DFT results

Crystal  Case  Method  Remark  Energy change on moving the solute from a substitutional site in bulk Mo to its most stable site on either fracture surface [eV]
Mg segregated to the Σ3(110) twist grain boundary of bcc Mo  one solute per 0.84 nm² of boundary area  r2SCAN  not checked against measurements  -1.27